{"formula": "fcc Rh(111) / ~10 Å melt-quenched W2N / fcc Rh(111) junction", "case": "the lowest in energy of 3 small samples, listed from the bottom up, close-packed rows parallel, the two leads aligned", "xc": "PBEsol + Landauer transport", "remark": "the same calculation in r2SCAN missed its lab check on sharp joins of pure metals; a learned potential made the glass", "specific resistance [fΩ m²]": 2.63, "mean electron reflection probability [%]": 85.2, "Landauer conductance per area [×10¹⁵ S/m²]": 0.3246}
{"formula": "SiO2 on the polar faces of GaN", "case": "O atom (bonded to 4 Ga at 1.97 to 2.19 Å; 0.2 Å from the defect's centre; 1.4 Å into the GaN from the interface at the Ga face (0001) of GaN) at an N vacancy (charge 0; spin moment 1 μB; 1.3 Å into the GaN from the interface at the Ga face (0001) of GaN) in a stack", "xc": "PBEsol ΔSCF on HSE06 geometries", "remark": "atoms' shifts narrowly missed their lab check; one small model of the interface; the mean of any spin-split line; atoms move off their sites", "core-level O 1s binding-energy shift (relative to the same atom without the defect) [eV]": 1.23}